Within HISS, near-interfacial V_O defect with one N atom added, a-HfO₂ on a-InGa₃Zn₂O₈ (z = 2.5 Å into amorphous InGa₃Zn₂O₈, with z = 0 at interface 1) (remark: one site in one model; includes a wider rearrangement of the stack; the same calculation in HSE06 missed its lab check) is found to have a (+1/0) charge transition level above the a-InGa₃Zn₂O₈ VBM of 2.67 eV.
complex of one oxygen vacancy and 2 hydrogen atoms near the a-Al₂O₃/a-InGa₃Zn₂O₈ interface (z = 0.3 Å into amorphous InGa₃Zn₂O₈, with z = 0 at interface 1) was studied in HISS (remark: one site in one model; a metastable level in HSE06; the same calculation in HSE06 missed its lab check), where its (+1/0) charge transition level above the a-InGa₃Zn₂O₈ VBM equals 1.89 eV.